La2Ni16Al (R3m) by r²SCAN → bare plasma frequency ωpl 2.55 eV, square root of the mean-square Fermi velocity 1.83 ×10⁵ m/s, figure of merit ρ0λ 18.8 ×10⁻¹⁶ Ω m², minimum plasma frequency 2.40 eV, max. plasma freq. 2.62 eV, ρλ product along the best axis 18.2 ×10⁻¹⁶ Ω m²